First-principles data

Within DFT-HSE06, SnGa$_2$MgAs$_4$ in #121 is found to have an elastic modulus C$_{44}$ of 43.73 GPa, a ν (Hill average) of 0.269, a longitudinal wave velocity of the polycrystalline aggregate of 4.737 km/s, a v$_t$ (polycrystal) of 2.663 km/s and a θ$_D$^el of 301.2 K.
V$_3$PO$_7$ in #160 was studied in SevenNet-l3i5 (machine-learned potential), where its elastic modulus C$_{44}$ equals 48.53 GPa, its ν (Hill average) equals 0.395, its longitudinal wave velocity of the polycrystalline aggregate equals 6.889 km/s, its v$_t$ (polycrystal) equals 2.873 km/s and its θ$_D$^el equals 418.0 K.
Al$_2$In$_3$P$_4$Sb in #160 was studied in PET-OMAD-S (machine-learned potential), where its elastic modulus C$_{44}$ equals 27.09 GPa, its ν (Hill average) equals 0.292, its Vickers hardness (empirical model) equals 4.600 GPa, its longitudinal wave velocity of the polycrystalline aggregate equals 4.925 km/s, its v$_t$ (polycrystal) equals 2.671 km/s and its θ$_D$^el equals 303.2 K.
Within PET-OMat-S (machine-learned potential), Ga$_2$In$_5$N$_7$ in #119 is found to have an elastic modulus C$_{44}$ of 87.09 GPa, a ν (Hill average) of 0.289 and a Vickers hardness (empirical model) of 9.600 GPa.
Bi$_2$Mg$_2$NaRb in #99 was studied in GAM, where its elastic modulus C$_{44}$ equals 1.99 GPa, its ν (Hill average) equals 0.314, its longitudinal wave velocity of the polycrystalline aggregate equals 2.272 km/s, its v$_t$ (polycrystal) equals 1.182 km/s and its θ$_D$^el equals 118.2 K.
TlKCl$_4$ in #88 was studied in PET-OMAD-S (machine-learned potential), where its elastic modulus C$_{44}$ equals 4.22 GPa, its ν (Hill average) equals 0.337, its longitudinal wave velocity of the polycrystalline aggregate equals 2.295 km/s, its v$_t$ (polycrystal) equals 1.139 km/s and its θ$_D$^el equals 122.3 K.
KSrBr3 in R-3 was studied in MACE-MPA-0 (machine-learned potential), where its elastic modulus C$_{44}$ equals 5.30 GPa and its ν (Hill average) equals 0.341.
HgZn$_3$Sr$_4$O$_8$ in #166 was studied in MACE-MPA-0+D3(BJ) (machine-learned potential), where its elastic modulus C$_{44}$ equals 2.48 GPa, its ω$_{max}$(Γ) of the simulation cell equals 736.1 cm-1, its enthalpy of mixing ΔH$_{mix}$ from the R$\bar{3}$m end members SrZnO$_2$ and SrHgO$_2$ equals 0.904 meV/atom and its ν (Hill average) equals 0.405.
Within MACE-MPA-0 (machine-learned potential), Sc$_2$As in #129 is found to have an elastic modulus C$_{44}$ of 46.01 GPa, a ν (Hill average) of 0.249, a longitudinal wave velocity of the polycrystalline aggregate of 5.769 km/s, a v$_t$ (polycrystal) of 3.334 km/s and a θ$_D$^el of 406.8 K.
Within EAM (force field), Ni$_8$Mo in #139 is found to have an elastic modulus C$_{44}$ of 126.7 GPa, a ν (Hill average) of 0.321, a longitudinal wave velocity of the polycrystalline aggregate of 5.328 km/s, a v$_t$ (polycrystal) of 2.736 km/s and a θ$_D$^el of 407.0 K.
Ir3Rh5 in P4/mmm was studied in MACE-MPA-0 (machine-learned potential), where its elastic modulus C$_{44}$ equals 214.6 GPa, its ν (Hill average) equals 0.279, its longitudinal wave velocity of the polycrystalline aggregate equals 6.072 km/s, its v$_t$ (polycrystal) equals 3.363 km/s and its θ$_D$^el equals 460.3 K.
Within DFT-PBEsol, Ga$_2$In$_3$As$_2$Sb$_3$ in #119 is found to have an elastic modulus C$_{44}$ of 31.73 GPa, a ν (Hill average) of 0.290, a Vickers hardness (empirical model) of 3.704 GPa, a longitudinal wave velocity of the polycrystalline aggregate of 3.847 km/s, a v$_t$ (polycrystal) of 2.091 km/s and a θ$_D$^el of 224.6 K.
Within PET-OMAD-S+D3(BJ) (machine-learned potential), InScYN$_3$ in #129 is found to have an elastic modulus C$_{44}$ of 111.7 GPa, a ν (Hill average) of 0.232, a longitudinal wave velocity of the polycrystalline aggregate of 7.329 km/s, a v$_t$ (polycrystal) of 4.330 km/s and a θ$_D$^el of 616.3 K.
the yttrium manganese aluminum germanide Y$_{3}$MnAl$_{3}$Ge$_{2}$ in #189 was studied in DFT-r2SCAN (remark: doubtful), where its elastic modulus C$_{44}$ equals 92.03 GPa, its ω$_{max}$(Γ) of the simulation cell equals 305.2 cm-1, its orbital moment m$_{orb}$ of the most strongly magnetic element equals 0.007 μ_B, its ν (Hill average) equals 0.187, its longitudinal wave velocity of the polycrystalline aggregate equals 5.815 km/s and its v$_t$ (polycrystal) equals 3.609 km/s.
Zn$_3$Cd$_2$S$_2$Te$_3$ in #160 was studied in Stillinger-Weber (force field), where its elastic modulus C$_{44}$ equals 24.98 GPa, its ν (Hill average) equals 0.311, its longitudinal wave velocity of the polycrystalline aggregate equals 4.332 km/s, its v$_t$ (polycrystal) equals 2.270 km/s and its θ$_D$^el equals 252.8 K.
Zn$_3$SeTe$_2$ in #186 was studied in PET-OMat-S (machine-learned potential), where its elastic modulus C$_{44}$ equals 17.94 GPa, its ν (Hill average) equals 0.292, its longitudinal wave velocity of the polycrystalline aggregate equals 3.738 km/s, its v$_t$ (polycrystal) equals 2.026 km/s and its θ$_D$^el equals 222.8 K.